Computed values

Crystal, Symmetry, System, Method, Remark, Defect formation energy [eV]
InAl5N4P2, Cm, "neutral vacant Al site (site 5 of 5), 36-atom cell, from the pure elements", hybrid DFT (HSE06), doubtful: it includes the strain energy of another functional's geometry, 3.2
Sr3Pt4Zn4, Immm, "neutral Zn-on-Pt antisite defect (3-fold site), 33-atom cell, from the pure elements", hybrid DFT (HSE06), doubtful: it includes the strain energy of another functional's geometry, 1.1